PBEsol on HSE06 geometries predicts that a Co-on-Ti substitution (Co(Ti)) in rutile (TiO2) (charge -2, spin 3/2, about D2h symmetry, nucleus: Co with 6 O at 2.05 to 2.08 Å, part of the defect and with the most spin) (remark: not checked against measurements) has a cobalt-59 electric quadrupole coupling constant eQV_zz/h of -104 MHz.

PBEsol on HSE06 geometries predicts that Co on Ti's site in tetragonal SrTiO3 in I4/mcm (charge -2, spin 3/2, about Ci symmetry, nucleus: Co with 6 O at 2.05 Å, part of the defect and with the most spin) (remark: not checked against measurements; some of the distortion may be the host's own) has a cobalt-59 electric quadrupole coupling constant eQV_zz/h of 124 MHz.